First-principles data

Task: estimate the r2SCANh result for CaOsO4 [I41/a].
Answer: calculated band gap 1.63 eV

Task: estimate the DFT (r2SCAN) result for ordered Ga0.8Al0.2Sb [No. 44] ([001], [010] shear strain component = +4.5%).
Answer: calculated band gap 0.36 eV
Experimentally, Ga0.8Al0.2Sb (alloy, F-43m) has a band gap of 0.94 eV (300 K, cast ingot, p-type 8.6e17 to 2.8e18 cm-3, optical).

Task: estimate the N12-SX result for CsC8 (cesium graphite) [No. 191].
Answer: calculated band gap 0.00 eV
As measured, CsC8 (phase not stated) has a band gap of 0 eV (a metal, no gap).

Q: What does hybrid DFT (HSE06) give for ScInSb2S6 [No. 160] (+1.5% equibiaxial strain in (0001))?
A: The calculated band gap is 1.14 eV.

Q: What does DFT (r2SCAN) give for MnCoPtNi [No. 47] (-1.5% equibiaxial strain in (001))?
A: The calculated band gap is 0.00 eV.

Task: estimate the DFT (PBEsol) result for CdSe [R3m] (-2% uniaxial strain along [1-100]).
Answer: calculated band gap 0.47 eV
When unstrained CdSe (hexagonal, P63mc) is measured, the band gap is 1.8 eV.

Q: What does evGW0@r2SCAN give for Mg6GeO8 [No. 225] (P = 12 GPa)?
A: The calculated band gap is 8.04 eV.

Q: What does HISS+SOC give for In4GaAsP4 [No. 44]?
A: The calculated band gap is 1.53 eV.

Q: What does DFT (r2SCAN) give for CsRbAuI [No. 216]?
A: The calculated band gap is 3.30 eV.

Task: estimate the DFT-LDA result for Li3BaSr2P3 [No. 155].
Answer: calculated band gap 0.83 eV

Task: estimate the hybrid DFT (HSE06) result for SrLu2Se4 [No. 227].
Answer: calculated band gap 3.29 eV

Task: estimate the EV93 result for Bi2ScAlO6 [No. 148].
Answer: calculated band gap 3.00 eV

Q: What does evGW0@PBEsol give for B-V2O5 [C2/c] (+4.5% shear strain between [001] and [010])?
A: The calculated band gap is 3.14 eV.
Experiment gives unstrained V2O5 (orthorhombic, Pmmn) an optical gap of 2.2 eV (single crystal, optical absorption edge).

Q: What does DFT (r2SCAN) give for RhAg2 [No. 139]?
A: The calculated band gap is 0.00 eV.

Q: What does DFT-LDA give for InAl3As2Sb2 [Pm]?
A: The calculated band gap is 0.61 eV.

Q: What does hybrid DFT (HSE06) give for NiSn [No. 194] ([0001] axis strained uniaxially by -0.75%)?
A: The calculated band gap is 0.00 eV.